Ti at the symmetric Σ11 (113)[1$\bar{1}$0] tilt GB in face-centered cubic Al, solute coverage 1.08 atoms/nm² by RPBE (remark: the same calculation in r2SCAN missed its lab check) → segregation energy at the most favorable segregation site, referenced to the lowest-energy bulk Al site (negative means segregation is favorable) -0.06 eV